Simulation summary

According to rev-vdW-DF2, TaNbVN3 (P3m1) (+0.5% biaxial strain in the (0001) plane) has a cell volume per atom of 10 Å³/atom.
According to rev-vdW-DF2, Sn2HfF8 (C2/m) (+1.5% biaxial strain in the (001) plane, other dimensions held) has an average distance from each atom to its closest neighbor of 2.070 Å, a d_min(Hf–first shell) of 1.999 Å and a largest Hf–ligand distance in the first coordination shell of 2.018 Å.
According to rVV10, CH5NO2 (Pc) has a computed energy band gap of 4.6 eV.
At the r²SCAN level, MoN4Ti2Zr (R3m) (ε_biax = -1% in the (0001) plane) shows an out-of-plane strain ε⊥ for the (0001) orientation of 0.968 %.
According to BEEF-vdW, AgCu7 (Fm-3m) (lattice fixed to that of Pd7Ag) has an incompressibility of 33 GPa.
At the r²SCAN level, Ca2CdSe4Zn (I-42m) shows an E_f of -1.4 eV/atom.
At the GGA-PBEsol level, BiLuO3 (R3c) shows a cell volume per atom of 15 Å³/atom.
At the GGA-PBEsol level, UPt2In (I4/mmm) (+1% biaxial strain in the (001) plane) shows a N(E) within ~0.4 eV of EF of 1.643 states/eV per atom, a largest single-site spin moment (m_max) of 1.453 μB, a strain energy per atom of 2.249 meV atom⁻¹ and an average in-plane normal stress (+ tensile, − compressive) of 1.784 GPa.